Computed values

* surface reaction CN(a) → C(a) + N(a) on the Pt(111) facet: RPBE//rev-vdW-DF2 (remark: not checked against measurements) reaction energy (each species adsorbed separately) 0.08 eV
* CaMgSi2O6 (amorphous), reaction Mg-O + HF → Mg-F + H-O of one molecule with one Mg-O bond, at one typical 2.14 Å bond of the attacked MgO4 unit, leaving-group O attached to 1 Si and 3 Mg, its other bonds at 88°, 116° and 133° to this one: rev-vdW-DF2 on r2SCAN+rVV10 geometries (remark: the same calculation in r2SCAN+rVV10 missed its lab check on reaction energies; a learned potential made the glass; other bonds change too; the search is unsure in glasses with a metal; the molecule falls apart with no barrier) reaction energy (from the free gas and the empty glass, negative if favourable) -0.58 eV
* WO3 (amorphous), reaction W-O + HBr → W-Br + H-O of one molecule with one W-O bond, at one 1.7 Å bond picked for a low transition state, with the attacked W bonded to 5 O, and the leaving O to 1 W: r2SCAN on r2SCAN+rVV10 geometries (remark: the same calculation in r2SCAN+rVV10 missed its lab check on reaction energies; a learned potential made the glass; other bonds change too; its cells are open ones, with large voids; the search is unsure in glasses with a metal; the attacked bond doesn't fully break) reaction energy (from the free gas and the empty glass, negative if favourable) -0.86 eV
* OH/H-terminated Si(100)-(2×1) (one of each per dimer, all OH on the same side of the dimer row), reaction O-H* + O-Ti(NMe2)3* → (O)2Ti(NMe2)2* + HNMe2 (later ligand exchange; following O-H* + Ti(NMe2)4 → O-Ti(NMe2)3* + HNMe2; the grafted Ti is bonded to one O of the surface), A_cell = 1.18 nm²: HSE06-D3(BJ)//r2SCAN+rVV10 (remark: not checked against measurements; may be largely strain) reaction energy (to the separated products) 0.00 eV, reaction energy (to the adsorbed products, before desorption) -0.38 eV, desorption energy of the gaseous product 0.38 eV
* bare GaP(110), etch step COF2(g) → COF (on 1 P) + F (on 1 Ga) (COF2 breaking its C-F bond), 1.25 nm² cell: r2SCAN+rVV10 (remark: not checked against measurements) reaction energy (from the separated reactants to the product) -1.29 eV
* fluorinated α-Al2O3(0001) with 15.3 F/nm², ligand transfer F* + SiBr4 → Br* + SiFBr3, which hands Br to a top Al atom (originally bonded to 3 O and 3 F), 1.37 nm² slab cell: ωB97M-V//r2SCAN+rVV10 (remark: not checked against measurements; a surface atom is also pulled from its site; the product has a lower form) reaction energy (from the separated reactants to the separated products) 2.22 eV, desorption energy of the gaseous product 0.46 eV
* elementary step Al(CH3)2BrCl(ads) + ZrBr3(ads) → Zr(CH3)Br3(ads) + Al(CH3)BrCl(ads) on Al-terminated D0_23 ZrAl3(110): rev-vdW-DF2 (remark: this method puts whole depositions too far uphill) reaction energy (each species adsorbed separately) -0.91 eV
* amorphous SiO2 with one OH group per six Si atoms (Si36O75H6 model), reaction Si-O + H2S → Si-SH + H-O of one molecule with one Si-O bond, attack on Si bonded to 4 O, cleaving one typical 1.61 Å bond to O that bridges 2 Si at 156°: r2SCAN on r2SCAN+rVV10 geometries (remark: the same calculation in r2SCAN+rVV10 missed its lab check on reaction energies; the glass is a bond-switching model) reaction energy (from the free gas and the empty glass, negative if favourable) 1.60 eV